Calculated properties

RPBE//rev-vdW-DF2 predicts that the reaction HCOOH* → HCOO* + H* on Ru(0001) precovered with 1.9 (EtCp) per nm² (1.59 nm² cell) (remark: the clean surface's cell may differ in width) has a transition-state energy relative to that on the clean surface, both referenced to the gas phase of 0.12 eV.
r²SCAN+rVV10//rev-vdW-DF2 predicts that HI_ads → H_ads + I_ads on I-precovered Mo(110), with 6.2 × 10^14 I atoms/cm² already on the surface (surface cell area 1.12 nm²) (remark: the same calculation in rev-vdW-DF2 missed its lab check on clean surfaces' barriers; the clean surface's value is doubtful) has a transition-state energy relative to that on the clean surface, both referenced to the gas phase of 0.80 eV.